Computed values

* amorphous gallium zinc oxide with an atomic Ga:Zn ratio of 2:1, Ga atom (bonded to 5 O; 2.27 Å from the defect) at interstitial H (charge +1; as a hydroxyl; nearest metals Ga at 2.3 Å, Zn at 2.6 Å, Zn at 2.6 Å, Ga at 3.0 Å and Zn at 3.3 Å): HSE06 on r2SCAN geometries (remark: such values missed their lab check; a learned potential made the glass) ⁷¹Ga NMR quadrupolar coupling parameter C_Q 12.2 MHz
* amorphous gallium zinc oxide with an atomic Ga:Zn ratio of 5:1, Ga atom (bonded to 4 O; 2.76 Å from the defect) at an O vacancy (charge +2; the missing O was bonded to 3 Ga; nearest metals Ga at 2.2 Å, Ga at 2.4 Å, Ga at 2.5 Å, Ga at 2.5 Å and Ga at 2.8 Å): HSE06 on r2SCAN geometries (remark: such values missed their lab check; a learned potential made the glass; includes a lasting rearrangement of the glass) ⁷¹Ga NMR quadrupolar coupling parameter C_Q 19.0 MHz
* amorphous indium gallium oxide with an atomic In:Ga ratio of 1:5, Ga atom (with a share of the trapped electrons; neighbours O at 1.89, 1.90 and 1.92 Å; nearest metal In at 2.66 Å; 1.52 Å from the defect) at an O vacancy (charge 0; the missing O was bonded to 1 In and 2 Ga; nearest metals Ga at 1.5 Å, In at 1.8 Å, Ga at 2.3 Å, Ga at 3.2 Å and Ga at 3.4 Å): LAK on r2SCAN geometries (remark: such values missed their lab check; a learned potential made the glass) ⁷¹Ga NMR quadrupolar coupling parameter C_Q 22.6 MHz, quadrupolar asymmetry 0.81
* In-Ga-Zn oxide (amorphous, 1:4:1 metal atomic ratio), Ga atom (bonded to 5 O; 2.45 Å from the defect) at interstitial H (charge -1; as a hydroxyl; nearest metals Ga at 2.3 Å, Ga at 2.5 Å, Ga at 2.5 Å, Ga at 2.9 Å and In at 3.3 Å): HSE06 on r2SCAN geometries (remark: such values missed their lab check; a learned potential made the glass; metals trap two of the electrons, and in HSE06 such forms are almost never as stable as charge +1; includes a lasting rearrangement of the glass; the sign means little, as η is near 1) ⁷¹Ga NMR quadrupolar coupling parameter C_Q -24.1 MHz
* amorphous gallium zinc oxide with an atomic Ga:Zn ratio of 1:1, Ga atom (bonded to 4 O at 1.81 to 1.95 Å) (the lower in coupling of 2 such), undefected host, quenched structure no. 5: DFT (r2SCAN) (remark: such values missed their lab check; a learned potential made the glass) ⁷¹Ga NMR quadrupolar coupling parameter C_Q -17.8 MHz, quadrupolar asymmetry 0.64
* amorphous indium gallium oxide with an atomic In:Ga ratio of 1:2, Ga atom (bonded to 4 O; 3.61 Å from the defect) at an O vacancy (charge 0; the missing O was bonded to 2 In and 1 Ga; nearest metals In at 1.6 Å, Ga at 1.8 Å, In at 2.7 Å, Ga at 3.0 Å and Ga at 3.3 Å): HSE06 on r2SCAN geometries (remark: such values missed their lab check; a learned potential made the glass) ⁷¹Ga NMR quadrupolar coupling parameter C_Q 20.3 MHz
* amorphous form of Ga$_2$O$_3$, Ga atom (bonded to 5 O at 1.86 to 2.08 Å), undefected host, quenched structure no. 7: DFT (r2SCAN) (remark: such values missed their lab check; a learned potential made the glass) ⁷¹Ga NMR quadrupolar coupling parameter C_Q -20.2 MHz, quadrupolar asymmetry 0.60
* amorphous In-Ga-Zn oxide (In:Ga:Zn = 2:3:1), Ga atom (bonded to 4 O; 3.51 Å from the defect) at interstitial H (charge -1; as a hydroxyl; nearest metals Zn at 2.3 Å, Zn at 2.4 Å, Ga at 2.5 Å, Ga at 2.6 Å and Zn at 2.7 Å): LAK on r2SCAN geometries (remark: such values missed their lab check; a learned potential made the glass; metals trap two of the electrons, and in HSE06 such forms are almost never as stable as charge +1) ⁷¹Ga NMR quadrupolar coupling parameter C_Q -15.0 MHz